TaTlSe3 in Cmc21; r²SCAN+rVV10; volumetric mass density 7.73 g/cm³; energy relative to competing phases 41 meV atom⁻¹; cohesive energy 4.48 eV atom⁻¹; electronic density of states at the Fermi level N(EF) 0.12 per eV per atom
Er4Ba3O9 in R32; DFT-r2SCAN; volumetric mass density 7.68 g/cm³; energy relative to competing phases 9 meV atom⁻¹
PdF3 in R-3; DFT-PBE; volumetric mass density 4.84 g/cm³; energy relative to competing phases -105 meV atom⁻¹; cohesive energy 3.06 eV atom⁻¹
GaCs2SbBr6 in R-3; rev-vdW-DF2; volumetric mass density 4.22 g/cm³; energy relative to competing phases 53 meV atom⁻¹
Sn3RhRb in P63/mmc; r²SCAN+rVV10; volumetric mass density 7.11 g/cm³; energy relative to competing phases 166 meV atom⁻¹; cohesive energy 3.66 eV atom⁻¹; electronic density of states at the Fermi level N(EF) 0.27 per eV per atom
EuB2O3F2 in Pmn21; DFT-r2SCAN; volumetric mass density 4.89 g/cm³; energy relative to competing phases 109 meV atom⁻¹; cohesive energy 6.17 eV atom⁻¹
Co2FeMn in Fm-3m; DFT-PBE; volumetric mass density 8.14 g/cm³; cohesive energy 4.76 eV atom⁻¹; electronic density of states at the Fermi level N(EF) 0.49 per eV per atom
ScTlF6 in R-3; DFT-r2SCAN; volumetric mass density 4.93 g/cm³; cohesive energy 4.53 eV atom⁻¹